Calculated properties

## Cu2CdSiSe4 in I-42m, (103) surface, ending in Se over Si, from the bulk band edges
hybrid DFT (HSE06) results
electron affinity (EA): 4.2 eV

## A15 niobium-germanium in Pm-3n, dilute As impurity
DFT (r2SCAN) results
remark: it replaces Ge; with a chemical potential of -1.53 eV for the replaced atom
heat of solution with respect to the pure elemental solute: -1.92 eV

## sodium dipotassium citrate(010) surface in P-1, terminated by K over 2 O, from the bulk band edges
r2SCAN+rVV10 results
ionisation energy: 4.9 eV

## MgNiSnO4 in Imma, (110) surface, ending in half a plane of Mg over NiSnO4
r2SCAN+U results
E_surf: 1.4 J/m²

## gallium arsenide, silicon-lithium pair (Si_As–Li_i)
hybrid DFT (HSE06) results
remark: shallow levels aren't counted
equilibrium charge state over the whole gap: 0 e

## SrMgSbI in R-3m
r2SCAN+rVV10 results
exfoliation energy (E_exf): 10.6 meV/Å²
E_exfoliation: 25 meV atom⁻¹
monolayer ionization energy: 5.51 eV

## Li2WBr6 in R-3
r2SCAN+U+rVV10 results
electron affinity of an isolated layer: 5.51 eV
net magnetic moment of the monolayer: 2 μB per formula unit
monolayer thickness t (top to bottom atomic plane): 2.96 Å
strain ε of the layer when freed from the bulk: 0.0 %
bulk interlayer spacing: 6.13 Å
shortest interatomic distance between layers: 3.82 Å

## MgCuAs(001) surface in P4/nmm, terminated by Mg over As, from the bulk band edges
DFT (r2SCAN) results
ionisation energy: 3.1 eV

## cubic double perovskite Ba2ScTaO6, substitutional titanium on the tantalum site (Ti_Ta), in the growth that favours it most
r2SCAN with HSE06 band edges results
formation energy at the VBM for charge state +1: 0.38 eV
formation energy at the VBM for charge state 0: 0.87 eV
formation energy at the VBM for charge state -1: 1.64 eV
formation energy at the VBM for charge state -2: 6.20 eV

## Y3Rh(100) surface in Pnma, terminated by 2 Y over Rh
DFT (r2SCAN) results
outward relaxation of surface Y atoms relative to the slab center: -0.28 Å

## LaCoSb2(101) surface in P4/nmm, terminated by Sb over CoSb
DFT (r2SCAN) results
E_surf: 0.8 J/m²

## Ag2GaBO4 in I-4, gallium-on-silver antisite (Ga_Ag), site 2a at 0 0 0, in equilibrium with the phases into which the crystal would decompose
r2SCAN with HSE06 band edges results
remark: further charges may be stable
formation energy (E_F = E_g/2): 2.58 eV

## La6Ir2O(001) surface in P2_1/c, terminated by O over 2 La
DFT (r2SCAN) results
work function φ: 2.5 eV

## Pr(HF)(BF4)2F(001) surface in P2_1/m, terminated by 2 F (out of HF3) over B, F, F, HF (out of HF3) and F
DFT (r2SCAN) results
outward relaxation of surface F atoms relative to the slab center: -0.33 Å

## ScIn(AsO4)2(110) surface in I-4m2, terminated by 2 O over InAs, from the bulk band edges
hybrid DFT (HSE06) results
electron affinity (EA): 4.5 eV

## SrCa3IrO6(010) surface in C2, terminated by 2 Sr over 2 O, from the bulk band edges
DFT (r2SCAN) results
electron affinity (EA): 2.1 eV